Compound; Space group; Functional; Hole effective mass in the ab plane [m_e]; Hole effective mass along the c axis [m_e]
Li3Tl3VCl8; R-3m; r2SCAN+U+rVV10; 13; 6.0